First-principles data

At the transition-state theory on rev-vdW-DF2//r2SCAN+rVV10 (no better than guessing on published processes) level, the initial uptake of GaCl3 with no inhibitor on Mo(110) (clean) vs. a-SiO2 (4.1 OH nm⁻²) (at 10 Pa precursor) (remark: this method missed its lab check on sticking probabilities; first steps on ideal surfaces, not a film's selectivity; one patch of a glass that a learned potential made; the slab has a lower form; this approach missed its lab check on selectivity; uptake on Mo(110) may be too high) shows a log10 of the uptake rate on Mo(110) over that on SiO2 (150 °C) of 1.0, a log10 of the uptake rate on Mo(110) over that on SiO2 (250 °C) of 1.5 and a log10 of the uptake rate on Mo(110) over that on SiO2 (350 °C) of 2.0.